Calculated properties

Hf4SSe7 in Pm by optB88-vdW -> computed widest gap in the density of states around EF 0.515 eV, computed ε(lowest unoccupied) − ε(highest occupied) 0.515 eV
Ca3SnSe4 in P4/mmm by PET-OMAD-S (machine-learned potential) -> heat of formation -1.64 eV atom⁻¹
orthorhombic IrRbCsClBr5 in Imm2, No. 44 by DFT-r2SCAN -> average volume per atom 32.5 Å³/atom
trigonal MnSrTeO6 in P312, No. 149, (11-20) slab, film thickness 7.6 Å by DFT-r2SCAN -> surface energy per unit area 1.35 J m⁻²
tetragonal AgRuZrSc in P4mm, No. 99, neutral ruthenium monovacancy, 32 atoms/cell by DFT-HSE06 -> density of states N(E) averaged over approximately EF ± 0.4 eV 0.600 states/eV per atom
monoclinic Cd2Mg2S3Se in Cm, No. 8, neutral magnesium monovacancy (next to 3 S and 1 Se), 32 atoms/cell by PBEsol+SOC (remark: doubtful: the moment doesn't fit the electron count, so bands are partly filled on this k-mesh) -> total magnetic moment per cell 1.773 Bohr magnetons, maximum site-projected spin moment 0.277 Bohr magnetons, magnitude of the largest atomic orbital magnetic moment 0.024 Bohr magnetons
tetragonal Cu4Ni2Sc in I4/mmm, No. 139 by DFT-r2SCAN -> unit cell dimension a 6.099 Å, length of lattice vector c 4.722 Å, theoretical density 7.875 g/cm³, avg. NN distance rNN 2.416 Å, shortest interatomic distance 2.361 Å
cubic CoAsS in P2_13, No. 198, antimony replacing arsenic, 1 out of 8 by DFT-PBEsol -> substitution energy 0.58 eV
D019 WIr3 in P63/mmc, Ru substituting for Ir, 1 in 18 by DFT-r2SCAN -> substitution energy -0.06 eV
orthorhombic Pd3CoZr2Ge3 in Amm2, No. 38 by PET-OMat-S (machine-learned potential) -> average volume per atom 16.4 Å³/atom
triclinic NbHf2TiO8 in P1, No. 1, neutral oxygen monovacancy (site 3 of 4), 36 atoms/cell by DFT-PBEsol -> average outward displacement of the defect's nearest neighbors -0.144 Å, maximum host-atom displacement 0.303 Å
fcc Au, substitutional zirconium, 1 out of 27 by DFT-HSE06 (remark: doubtful) -> substitution energy -1.37 eV
monoclinic Pt3Mo8W in P2/m, No. 10, neutral platinum-on-molybdenum antisite (site 5 of 5), 24 atoms/cell by DFT-PBEsol -> density of states N(E) averaged over approximately EF ± 0.4 eV 0.779 states/eV per atom
ZrFe4Au in F-43m, Al substituting for Fe, 1 in 16 by OFR2 -> density of states N(E) averaged over approximately EF ± 0.4 eV 0.793 states/eV per atom, spin polarization around the Fermi energy -38.71 %, total magnetic moment per cell 31.06 Bohr magnetons, maximum site-projected spin moment 2.335 Bohr magnetons
Sr2GeO4 in I4/mmm by AK13 -> computed widest gap in the density of states around EF 3.738 eV, computed ε(lowest unoccupied) − ε(highest occupied) 3.738 eV
trigonal Nb2Ta4C3 in P31m, No. 157, neutral niobium self-interstitial, 27 atoms/cell by DFT-PBEsol -> density of states N(E) averaged over approximately EF ± 0.4 eV 0.433 states/eV per atom
hexagonal CoFe2 in P-6m2, No. 187, (11-20) slab, film thickness 4.9 Å by HSEsol -> net spin moment 2.68 μB/atom
monoclinic Al8PNAs2Bi2Sb2 in Pm, No. 6 by DFT-r2SCAN (remark: doubtful: the cell and its end members may not have kept one structure) -> energy of mixing ΔE_mix (reference states: Al4PAsBiSb and Al4NAsBiSb, both in space group Pm) 68.87 meV atom⁻¹
monoclinic In2Sc3Se6 in C2/m, No. 12 by DFT-r2SCAN -> heat of formation -1.47 eV atom⁻¹
CsCl-type InY, tantalum replacing yttrium, 1 out of 16 by HSEsol -> density of states N(E) averaged over approximately EF ± 0.4 eV 0.523 states/eV per atom
Ta5Rh4Pd in P4/mmm, (101) surface, 11.2 Å film by DFT-r2SCAN -> avg. NN distance rNN 2.694 Å, slab thickness between the outermost nuclei 10.39 Å, shortest interatomic distance 2.613 Å
tetragonal Cu5Ag in P4/mmm, No. 123 by DFT-r2SCAN -> average volume per atom 12.5 Å³/atom
orthorhombic AlSi2O6 in C222, No. 21, neutral aluminum monovacancy, 36-atom host supercell, chemical potentials taken from the elemental phases by BLYP (remark: doubtful: it includes the strain energy of another functional's geometry) -> ΔEf 14.65 eV
cubic CoCr3 in Pm-3n, No. 223, neutral cobalt monovacancy, 32 atoms/cell by DFT-r2SCAN -> average outward displacement of the defect's nearest neighbors -0.046 Å, maximum host-atom displacement 0.047 Å
hexagonal PdLaSi in P6_3/mmc, No. 194, tin replacing silicon, 1 out of 8 by DFT-HSE06 -> substitution energy 0.20 eV
rhombohedral GaIn2Sr4 in R-3m, No. 166, (10-11) slab, film thickness 4.8 Å by DFT-HSE06 (remark: doubtful: it includes the strain energy of another functional's geometry) -> surface energy per unit area 0.60 J m⁻²
rhombohedral Ta2HfV2C5 in R3m, No. 160, boron replacing carbon (next to 3 Hf and 3 Ta), 1 out of 20 by DFT-PBEsol -> density of states N(E) averaged over approximately EF ± 0.4 eV 0.361 states/eV per atom
NbTi5Si6 in Immm, Al substituting for Si (site 1 of 3), 1 in 12 by DFT-HSE06 -> density of states N(E) averaged over approximately EF ± 0.4 eV 0.407 states/eV per atom
SrH4N2 in I41/amd, (001) surface, 13.6 Å film by SCAN -> conduction band minimum below the vacuum level 1.66 eV
tetragonal Cu2PtCo in P4mm, No. 99 by EAM (force field) -> elastic modulus C44 83.85 GPa, Poisson's ratio νH in the Hill approximation 0.348, longitudinal wave velocity of the polycrystalline aggregate 4.085 km/s, aggregate shear-wave velocity VS 1.974 km/s, θD from the mean sound velocity 287.4 K
tetragonal AlNb in P4/nmm, No. 129 by DFT-r2SCAN -> elastic modulus C33 262.7 GPa, elastic modulus C44 59.38 GPa, Poisson's ratio νH in the Hill approximation 0.309, longitudinal wave velocity of the polycrystalline aggregate 6.041 km/s, aggregate shear-wave velocity VS 3.176 km/s, θD from the mean sound velocity 408.9 K
orthorhombic AlGa5As2Sb4 in Pmm2, No. 25, bismuth replacing antimony (site 4 of 4), 1 out of 8 by BEEF-vdW -> substitution energy 0.52 eV